First-principles data

When manganese on the nickel site (Mn_Ni) (site 1 of 4) in monoclinic Ti4Ni4Ge3Si5 [Pm, No. 6] (site fraction 1/8) is calculated with MACE-MPA-0 (machine-learned potential), the ΔE_sub is 0.21 eV. When zirconium on the titanium site (Zr_Ti) in monoclinic TiS3 (titanium sulfide) [P21/m, No. 11] (site fraction 1/8) is calculated with BEEF-vdW, the ΔE_sub is -0.94 eV. When zinc on the nickel site (Zn_Ni) (next to 8 Ni and 4 V) in tetragonal intermetallic V4Ni5 [I4/mmm, No. 139] (site fraction 1/15) is calculated with r2SCAN, the ΔE_sub is 0.21 eV. When a substitutional tin dopant (Sn_W) in bcc W (site fraction 1/54) is calculated with MS0 (remark: doubtful: it includes the strain energy of another functional's geometry), the ΔE_sub is 1.24 eV. We ran r2SCAN+SOC on barium on the strontium site (Ba_Sr) (12-fold site) in trigonal Sr9In3O2 (strontium indium oxide) [P-3m1, No. 164] (site fraction 1/18) (remark: doubtful: it includes the strain energy of another functional's geometry) and found that its ΔE_sub is 0.10 eV. We ran r2SCAN on titanium on the scandium site (Ti_Sc) (11-fold site) in trigonal Sc6RuP2 (scandium ruthenium phosphide) [P31m, No. 157] (site fraction 1/18) and found that its ΔE_sub is 0.54 eV. When aluminum on the zinc site (Al_Zn) in trigonal intermetallic BaMgZn2Ga2 [P-3m1, No. 164] (site fraction 1/18) is calculated with PBEsol, the ΔE_sub is 0.08 eV. We ran PBEsol on silver on the zinc site (Ag_Zn) in rhombohedral intermetallic Zn3Ga5 [R-3m, No. 166] (site fraction 1/12) and found that its ΔE_sub is -0.15 eV. We ran PET-OMAD-S (machine-learned potential) on Nb substituting for Mo in HfMoSi [P31m] (1 in 9) and found that its ΔE_sub is 0.16 eV. When Sc substituting for Lu in Lu3Au3Sb4 [I-43d] (1 in 12) is calculated with r2SCAN, the ΔE_sub is 0.37 eV. We ran PBEsol on lithium on the palladium site (Li_Pd) (next to 8 Pd and 4 Pt) in tetragonal intermetallic Pt2Pd3 [I4/mmm, No. 139] (site fraction 1/15) and found that its ΔE_sub is -1.10 eV. When magnesium on the indium site (Mg_In) in tetragonal intermetallic HfPd2In [P4/mmm, No. 123] ((001) biaxial strain ε∥ = +1.6% (ordered-cell indexing), 1 of 8 sublattice sites) is calculated with r2SCAN, the ΔE_sub is -0.19 eV.